Calculated properties

Within HSE06 on r2SCAN geometries, an O atom (bonded to 1 In, 1 Ga and 1 Zn; 2.74 Å from the defect) at an O vacancy holding one H (charge -1; as H on metal; the missing O was bonded to 2 In and 1 Zn; nearest metals In at 2.0 Å, In at 2.1 Å, Zn at 2.4 Å, Ga at 2.8 Å and Ga at 2.9 Å) in amorphous InGaZnO4 (remark: such values missed their lab check; a learned potential made the glass; metals trap two of the electrons, and in HSE06 such forms are almost never as stable as charge +1) is found to have a ¹⁷O C_Q of 4.11 MHz.